Computed values

formula, symmetry, functional, result
CdI2-type cobalt dibromide, -, r2SCAN, volume 26 Å³ per atom
BaZn(CO3)2, R-3c, HSE06, calculated band gap 5.9 eV